Calculated properties

When the gas-phase dissociation SiH2Me → SiHMe + H is calculated with B2GP-PLYP-D3(BJ)//ωB97X-D3(BJ) (remark: not checked against measurements), the 0 K bond dissociation energy is 2.89 eV.

We ran r2SCAN on the bcc Mo(110) / about 10 Å of melt-quenched TaN / bcc Mo(110) junction (mean of 3 small samples, listed from the bottom up, close-packed rows parallel) (remark: this method missed its lab check; a learned potential made the glass; it has moments that may be an artifact) and found that its rigid work of separation at the weakest rigid cut is 4.95 J/m² and its relaxed separation work at the cut weakest under rigid separation is 3.76 J/m².

We ran ωB97M-V//r2SCAN+rVV10 on the reaction O-H* + MoO2Cl2 → O-MoO2Cl* + HCl at a full inhibitor layer of CF3C2H4SH (bound by CF3C2H4SH + OH* → C3H4SF3* + H2O; 2.7 per nm²) on a-Al2O3 with an OH site density of 7.2 sites/nm² (slab cell with a surface area of 1.11 nm²) (remark: not checked against measurements; one patch of a glass that a learned potential made; the slab has a lower form) and found that its ΔE_rxn (separated reactants → adsorbed products) is -0.24 eV.

When the bond scission of adsorbed Al(C2H5)Cl that gives AlCl* and C2H5* on the Al-terminated (100) surface of RuAl is calculated with harmonic transition-state theory on rev-vdW-DF2 (remark: this method missed its lab check on barriers), the log10 of the rate constant of the forward reaction in s⁻¹ at 200 °C is 6.9, the log10 of the rate constant of the forward reaction in s⁻¹ at 300 °C is 7.9, the log10 of the rate constant of the forward reaction in s⁻¹ at 400 °C is 8.6 and the log₁₀(k_−1/s⁻¹), reverse step, per site with θ = 1 for each reacting adsorbate, T = 300 °C is 9.8.

We ran r2SCAN+rVV10 on an m-ZrO2 (010) slab in vacuum (P21/c, 6 cation layers) (1 HF adsorbed on each surface per 27 Å² cell) (remark: the same calculation in HSE06 missed its lab check; sensitive to the arrangement of H; the k-mesh can miss a band edge) and found that its average bulk-referenced IP of the two surfaces is 7.83 eV.

We ran ωB97M-V without VV10//ωB97X-D3(BJ) on gaseous MnOCl (name: chlorooxomanganese) (remark: not checked against measurements; spin-contaminated) and found that its electronic contribution to the mean static polarizability is 6.79 Å³.

We ran transition-state theory on rev-vdW-DF2//r2SCAN+rVV10 (no better than guessing on published processes) on the initial uptake of tricarbonyl(trimethylenemethane)ruthenium after the inhibitor acetylacetone (enol) (100 Pa; a full layer wherever it stays) on bare Ru(0001) versus methylated amorphous SiO2 (a model of SiOCH), with 2.8 Si-CH3 and 1.4 OH per nm² (precursor at 10 Pa) (remark: this method missed its lab check on sticking probabilities; first steps on ideal surfaces, not a film's selectivity; one patch of a glass that a learned potential made; the limits are for a further step that takes 1 s or no time; the slab may have a lower form; this approach missed its lab check on selectivity; uptake on Ru(0001) is rough; uptake on SiOCH may be too low) and found that its lower limit of the common logarithm of the Ru(0001)-to-SiOCH uptake-rate ratio at 250 °C is -0.3, its lower limit of the common logarithm of the Ru(0001)-to-SiOCH uptake-rate ratio at 350 °C is -0.3, its upper limit of log10 of the uptake rate on Ru(0001) over that on SiOCH at 250 °C is 2.1 and its upper limit of log10 of the uptake rate on Ru(0001) over that on SiOCH at 350 °C is 3.8.

When interstitial Al diffusion in Mo2N (space group I4_1/amd) is calculated with RPBE on r2SCAN geometries (remark: not checked against measurements; the host's order may not be its lowest; the perfect host can distort, which makes this less sure; the ideal crystal is unstable in this method; a lower, rearranged form of the interstitial may be missing; a lower, disordered structure isn't counted), the migration barrier in all three dimensions is 0.64 eV, the formation energy of the highest transition state for Al migration, referenced to bulk Al is 5.29 eV, the ΔE (true interstitial − most stable form, on a host atom's site) is 0.00 eV and the activation energy for migration as a true interstitial, with no stop on a host atom's site is 0.64 eV.